Calculated properties

Nb4B3C2 [Cmcm] by r²SCAN => net spin moment 0.00 μB/atom
BeSnAsP [Cc] by r²SCAN => net spin moment 0.00 μB/atom
In$_{5}$P$_{3}$S$_{3}$ [No. 25] by r2SCAN+rVV10 => net spin moment 0.00 μB/atom
SrCd$_{4}$Sn$_{2}$ [No. 65] by r²SCAN => net spin moment 0.00 μB/atom
LuFe$_{4}$Ge$_{2}$ [No. 58] by r²SCAN => net spin moment 1.37 μB/atom
ErYAl$_{2}$O$_{6}$ [No. 26] by r²SCAN (remark: 4f moments left out) => net spin moment 0.00 μB/atom
Be2Ge2SbP3 [C2] by r²SCAN => net spin moment 0.00 μB/atom
Ho5Ni2Sb [I4/mcm] by r²SCAN (remark: 4f moments left out) => net spin moment 0.00 μB/atom
KAuGa [No. 62] by r²SCAN => net spin moment 0.00 μB/atom
ordered CdSe$_{0.25}$S$_{0.75}$ [No. 31] by r²SCAN => net spin moment 0.00 μB/atom
Sc$_{4}$Tl$_{2}$O [No. 139] by r²SCAN => net spin moment 0.00 μB/atom
CdP2 [Pna21] by r2SCAN+rVV10 => net spin moment 0.00 μB/atom
Hf3Ta2Ge3 [P63/mcm] by r2SCAN+rVV10 => net spin moment 0.00 μB/atom
MgB$_{2}$O$_{4}$ [No. 60] by r²SCAN => net spin moment 0.00 μB/atom
YZrN$_{2}$ [No. 166] by r²SCAN => net spin moment 0.00 μB/atom
CdSe$_{2}$O$_{5}$ [No. 15] by r2SCAN+rVV10 => net spin moment 0.00 μB/atom
ScHf$_{6}$N$_{8}$ [No. 225] by r²SCAN => net spin moment 0.00 μB/atom
Li$_{2}$ThPt$_{2}$ [No. 139] by r²SCAN => net spin moment 0.00 μB/atom
La4Ni2InB6 [R-3m] by r²SCAN => net spin moment 0.00 μB/atom
Zn$_{2}$GeS$_{4}$ [No. 121] by r²SCAN => net spin moment 0.00 μB/atom
YNi$_{4}$Si [No. 65] by r²SCAN => net spin moment 0.00 μB/atom
BaB$_{2}$S$_{4}$ [No. 9] by r2SCAN+rVV10 => net spin moment 0.00 μB/atom
AlSiP [No. 156] by r²SCAN => net spin moment 0.00 μB/atom
AlSiCN [P3m1] by r²SCAN => net spin moment 0.00 μB/atom
SrAl$_{2}$Sb$_{2}$O$_{7}$ [No. 155] by r²SCAN => net spin moment 0.00 μB/atom
Na$_{2}$Cd$_{3}$Cl$_{8}$ [No. 166] by r²SCAN => net spin moment 0.00 μB/atom
ordered Ga$_{0.75}$Al$_{0.25}$P [No. 121] by r2SCAN+rVV10 => net spin moment 0.00 μB/atom
Ti$_{3}$O [No. 149] by r²SCAN => net spin moment 0.00 μB/atom
V$_{5}$Se$_{8}$ [No. 12] by r2SCAN+rVV10 => net spin moment 0.69 μB/atom
Ti2GaN [P63/mmc] by r²SCAN => net spin moment 0.00 μB/atom
Ca$_{3}$GaAs$_{3}$ [No. 62] by r²SCAN => net spin moment 0.00 μB/atom
Heusler ScCu$_{2}$In [No. 225] by r²SCAN => net spin moment 0.00 μB/atom